## wurtzite AlN with Ca on 16.7% of the cation sites and Zr on 16.7% of the cation sites, (0001) film at -3% biaxial strain, one quasi-random Al32Ca8Zr8N48 cell, uniform polarization reversal through the layered hexagonal structure
r²SCAN+rVV10 results
average anion displacement relative to the cations: 1.292 Å
path-averaged Z* per anion: -2.92 e

## beryllium-doped wurtzite ZnO (25% of cation sites), (0001) film, -1% biaxial strain, Zn36Be12O48 SQS cell, homogeneous polarization switching via the h-BN-like structure
r²SCAN+rVV10 results
average anion displacement relative to the cations: 1.246 Å
path-averaged Z* per anion: -1.97 e

## polar Pca2₁ HfO2 containing Gd on 12.5% of cation sites together with compensating O-site vacancies on 3.12% of O sites, biaxially strained (-2%) (111) film, single Hf28Gd4O62 SQS, coherent polarization reversal by exchange of the polar and nonpolar spacer layers
r²SCAN+rVV10 results
remark: includes an atom's hop to another site
average anion displacement relative to the cations: 0.504 Å
path-averaged Z* per anion: -1.97 e

## cerium-doped Hf0.5Zr0.5O2 in the polar Pca2_1 phase, Ce on 12.5% of cation sites, Hf14Zr14Ce4O64 SQS (one configuration), (111) film strained biaxially by 0%, collective polarization reversal, anions crossing the cation planes, Pbcm-mediated
r²SCAN+rVV10 results
average anion displacement relative to the cations: 0.748 Å
path-averaged Z* per anion: -2.04 e

## polar Pca2₁ HfO2 containing Nd on 6.25% of cation sites together with compensating O-site vacancies on 1.56% of O sites, biaxially strained (-2%) (111) film, single Hf30Nd2O63 SQS, coherent polarization reversal by exchange of the polar and nonpolar spacer layers
r²SCAN+rVV10 results
average anion displacement relative to the cations: 0.559 Å
path-averaged Z* per anion: -1.95 e

## calcium-doped wurtzite ZnO (8.33% of cation sites), (0001) film, -2% biaxial strain, Zn44Ca4O48 SQS cell, homogeneous polarization switching via the h-BN-like structure
r²SCAN+rVV10 results
average anion displacement relative to the cations: 1.366 Å
path-averaged Z* per anion: -1.95 e

## polar Pca2₁ Hf0.5Zr0.5O2 containing Sr on 3.12% of cation sites together with compensating O-site vacancies on 1.56% of O sites, biaxially strained (+1%) (001) film, single Zr16Hf15SrO63 SQS, coherent polarization reversal by exchange of the polar and nonpolar spacer layers
r²SCAN+rVV10 results
average anion displacement relative to the cations: 0.517 Å
path-averaged Z* per anion: -1.92 e

## polar Pca2₁ HfO2 containing Gd on 6.25% of cation sites together with compensating O-site vacancies on 1.56% of O sites, (001) film with εxx = εyy = -3% in the film plane, one Hf30Gd2O63 SQS supercell, all polar units switched together via the tetragonal phase
r²SCAN+rVV10 results
average anion displacement relative to the cations: 0.570 Å
path-averaged Z* per anion: -2.05 e

## wurtzite GaN with Ca on 4.17% of the cation sites and Ge on 4.17% of the cation sites, stress-free, one quasi-random Ga44Ca2Ge2N48 cell, uniform polarization reversal through the layered hexagonal structure
r²SCAN+rVV10 results
average anion displacement relative to the cations: 1.277 Å
path-averaged Z* per anion: -2.97 e

## polar orthorhombic (Pca21) HfO2 with Sn on 6.25% of the cation sites, (111) film at +2% biaxial strain, one quasi-random Hf30Sn2O64 cell, uniform polarization reversal with oxygen crossing the cation planes, through Pbcm
r²SCAN+rVV10 results
average anion displacement relative to the cations: 0.763 Å
path-averaged Z* per anion: -2.06 e

## polar orthorhombic (Pca21) HfO2 with Tm on 12.5% of the cation sites and compensating vacancies on 3.12% of the O sites, stress-free, one quasi-random Hf28Tm4O62 cell, uniform polarization reversal with the polar and spacer layers swapping roles
r²SCAN+rVV10 results
average anion displacement relative to the cations: 0.489 Å
path-averaged Z* per anion: -1.96 e

## Al/Cl co-substituted polar orthorhombic ZrO2, Al at 3.12% of the cation sublattice and Cl at 1.56% of the anion sublattice, stress-free cell, one SQS of composition Zr31AlO63Cl, uniform +P to -P reversal, polar ↔ spacer layers
r²SCAN+rVV10 results
average anion displacement relative to the cations: 0.509 Å
path-averaged Z* per anion: -1.95 e